With RPBE on r2SCAN geometries, we obtain for Ta-site Si in amorphous Ta$_{40}$W$_{35}$Si$_{25}$ (mean over sites) (remark: not checked against measurements; a learned potential made the glass; only 2 sites gave a value) a ΔE$_{sub}$, reference: bulk Si, bulk Ta of 0.80 eV. With RPBE on r2SCAN geometries, we obtain for W-site Li in amorphous Ni$_{55}$W$_{45}$ (mean over sites) (remark: not checked against measurements; a learned potential made the glass; only 1 site gave a value) a ΔE$_{sub}$, reference: bulk Li, bulk W of 0.91 eV. With PBEsol on r2SCAN geometries, we obtain for Mo-site Si in amorphous Mo$_{2}$C (mean over sites) (remark: not checked against measurements; a learned potential made the glass) a ΔE$_{sub}$, reference: bulk Si, bulk Mo of -0.06 eV. With BEEF-vdW on rescaled rev-vdW-DF2 geometries, we obtain for Rh substituting for one W atom at a depth of 1.2 Å in Si-terminated tetragonal WSi$_{2}$(112) (remark: the same calculation in rev-vdW-DF2 missed its lab check on pure metals) a reaction energy ΔE for host + Rh(s) → Rh-substituted host + W(s) of -0.65 eV and an impurity segregation energy, E(this site) − E(same site type 5.1 Å deep) of -0.75 eV.